Calculated properties

Calculations on SrKCO3F (P-6m2) ((0001) in-plane biaxial strain of +1%) with GGA-PBEsol yield an elastic strain energy of 1.176 meV atom⁻¹ and a half-trace of the in-plane stress tensor (compression negative) of 1.173 GPa. With PET-OMat-S (machine-learned potential), we obtain for anti-CdI2-type tantalum hemicarbide ((0001) in-plane biaxial strain of +1%) an elastic strain energy of 3.819 meV atom⁻¹ and a half-trace of the in-plane stress tensor (compression negative) of 4.302 GPa.